{"compound": "YSbSe3", "space_group": "P21/m", "system": "for T = 300 K", "method": "r²SCAN+rVV10", "median vg of heat-carrying phonons along the κ_max direction [km/s]": 1.5, "median lifetime of phonons carrying heat along the best-conducting direction [ps]": 17}